DFT results

At the r²SCAN with semicore states level, amorphous InGaZnO4 quenched at 3 K/ps (free of defects) (remark: such values missed their lab check, which had only other elements; a learned potential made the glass) shows a per-sample mean magnitude of the ¹¹⁵In nuclear quadrupole coupling constant C_Q, averaged across 7 quenched samples of 225 MHz, a lower end of the range of mean ¹¹⁵In C_Q magnitudes across 7 quenched samples of 196 MHz, an average magnitude of the ¹¹⁵In quadrupole coupling constant C_Q, highest of 7 melt-quenched structures of 247 MHz and a scatter (1σ) of the mean size of the quadrupole coupling C_Q of ¹¹⁵In (over 7 quenched samples) of 15 MHz.